| Formula | Case | Functional | Remark | Size of its energy difference between the two domains [eV] |
|---|---|---|---|---|
| Gd dopant on the Zr site at the 180° (100) domain wall in orthorhombic Pca2_1 ZrO2 | unflipped tetragonal distortion, zero polar-layer shift across the wall, q = -1, defect at x = 0, y = 0, z = 0 of the nonpolar parent cell, areal density 1/(51 Å²) on the wall | r2SCAN+rVV10 | not checked against measurements; uncorrected for its images' field, which can attract the wall | 0.005 |
| Al in place of Hf at the 180° domain wall on (010) in polar orthorhombic (Pca21) Hf0.5Zr0.5O2 | with the tetragonal pattern kept and the polar layers in register, cations ordered in planes that alternate along c, at -2% biaxial strain across the polar axis, charge -1, defect at (0, 0, 0) of the non-polar parent's cell, one defect per 53 Å² of wall | HSE06 on r2SCAN+rVV10 geometries | not checked against measurements; uncorrected for its images' field, which can attract the wall | 0.010 |
| W in place of Hf at the 180° domain wall on (100) in polar orthorhombic (Pca21) HfO2 | with the tetragonal pattern kept and the polar layers in register, charge +2, defect at (0, 0, 0) of the non-polar parent's cell, one defect per 51 Å² of wall | LDA on r2SCAN+rVV10 geometries | not checked against measurements; uncorrected for its images' field, which can attract the wall | 0.007 |